Calculated properties

compound & case & theory & remark & result \\
\hline
vacuum-separated HfO$_{2}$ (010) slab containing 5 cation planes and constructed from the non-centrosymmetric orthorhombic structure (space group Pca2_1) & polar axis c, bare & r2SCAN+rVV10 & not checked against measurements; it may have no barrier to the lower form; only metastable & tensile (+) or compressive (−) surface stress along the cell's 5.04 Å axis 0.18 N/m; transverse surface stress (90° to the 5.04 Å cell axis, tensile > 0) 4.24 N/m; shear surface stress abs(f$_{12}$) (axis 1 along the 5.04 Å lattice vector) 3.56 N/m \\
layered hexagonal (held flat) AlN with Be on 8.33% of the cation sites and O on 8.33% of the anion sites & stress-free, one quasi-random Al44Be4N44O4 cell & DFT (r2SCAN) & not checked against measurements & energy relative to the wurtzite phase 229.8 meV per formula unit \\
Ru(0001) (clean surface) & TiCl4 adsorbed on a full inhibitor layer of acetic acid (bound by AcOH → C2H3O2* + ½ H2; 7.6 per nm²), less one molecule per cell,, 1.57 nm² cell, gas at 10 Pa & transition-state theory on optB88-vdW//r2SCAN+rVV10 & not checked against measurements; with estimated vibrations & log10 of the equilibrium fractional coverage by the intact molecule at 250 °C, ignoring reactions -6.0 \\
a-Al$_{2}$O$_{3}$/a-InGaZnO$_{4}$ stack & O atom (bonded to 1 Al at 1.80 Å, 1 Ga at 1.83 Å and 1 In at 2.14 Å; 2.6 Å from the defect's centre; 0.4 Å into the amorphous Al2O3 from the interface) at an O vacancy with added F (charge +1; 2.3 Å into the amorphous Al2O3 from the interface) in a stack & hybrid DFT (HSE06) & one small model of the interface & O IAO charge (ground state) -0.82 e \\
a-SiO$_{2}$ (4.1 OH/nm²) & reaction O-H* + MoO2Cl2 → O-MoO2Cl* + HCl at a full inhibitor layer of trimethoxy(phenyl)silane (bound by SiPh(OMe)3 + H* → SiC8H11O2* + CH4O; 2.1 per nm²), less one molecule per cell,, 1.45 nm² cell & optB88-vdW//r2SCAN+rVV10 & not checked against measurements; one patch of a glass that a learned potential made; the reference layer relaxed to a lower form; the slab has a lower form & energy of the transition state with respect to the separated reactants -0.20 eV; barrier height measured from the adsorbed state 0.87 eV; ΔE$_{r}$ for forming the adsorbed products from the non-interacting reactants -0.49 eV; reaction energy between isolated reactants and isolated products -0.07 eV \\
gaseous FeF(CO)4 & name: tetracarbonylfluoroiron & PBE0-D3(BJ)//ωB97X-D3(BJ) & not checked against measurements; a ground state's spin is unsure & adiabatic IP 7.90 eV \\
elementary step Al(CH$_{3}$)$_{3}$Cl* + Ti(CH$_{3}$)Cl$_{2}$* → Ti(CH$_{3}$)$_{2}$Cl$_{2}$* + Al(CH$_{3}$)$_{2}$Cl* on the Al-terminated (110) surface of γ-TiAl & - & rev-vdW-DF2 & this method puts whole depositions too far uphill & reaction energy for separately adsorbed reactants and products -0.87 eV \\
the gas-phase dissociation Hf(NMe2) → Hf + NMe2 & - & PBE0-D3(BJ)//ωB97X-D3(BJ) & not checked against measurements; an atom's spin-orbit lowering may be too small & dissociation energy at 0 K 3.88 eV \\
a shorted capacitor of tetragonal (P4mm) PbTiO3 (001) between Pt(001) electrodes & 9 cation planes thick, ending in PbO, fcc Pt strained to fit the film, abrupt single-domain model, planes counted from the interface that the polarization points away from & r2SCAN+rVV10 & not checked against measurements & average atoms-in-molecules (AIM) charge per cation in cation layer 1 1.42 e; average atoms-in-molecules (AIM) charge per cation in cation layer 2 2.29 e; average atoms-in-molecules (AIM) charge per cation in cation layer 3 1.43 e; average atoms-in-molecules (AIM) charge per cation in cation layer 4 2.29 e; average atoms-in-molecules (AIM) charge per cation in cation layer 5 1.43 e; average atoms-in-molecules (AIM) charge per cation in cation layer 6 2.29 e \\
gas-phase ion-pair formation e⁻ + Me2NNH2 → NMe2⁺ + NH2⁻ + e⁻ & parent molecule: 1,1-dimethylhydrazine & B2GP-PLYP-D3(BJ)//ωB97X-D3(BJ) & not checked against measurements; a ground state's spin is unsure; the ion is taken intact, though it has a lower isomer & thermochemical threshold at 0 K 10.65 eV \\
SiH$_{3}$⁻ + SiH$_{2}$Cl fragmentation channel in DEA to gaseous Si$_{2}$H$_{5}$Cl & parent molecule: chlorodisilane & CCSD(T)//ωB97X-D3(BJ) & not checked against measurements & thermochemical threshold at 0 K 1.87 eV \\
a-In–Ga–Zn–O with cation ratio In:Ga:Zn = 1:3:2 & In atom (bonded to 5 O; 2.66 Å from the defect) at interstitial H (charge +1; as a hydroxyl; nearest metals Zn at 2.4 Å, Zn at 2.5 Å, Ga at 2.6 Å, Zn at 2.7 Å and In at 2.7 Å) & DFT (r2SCAN) & not checked against measurements; a learned potential made the glass; without the cell's charged background, about 0.2 eV higher per unit of positive charge; with the core hole its sign may differ & initial-state ΔBE(In 1s) vs. the In mean in the defect-free film 0.00 eV; initial-state ΔBE(In 1s) vs. the same atom without the defect 0.11 eV \\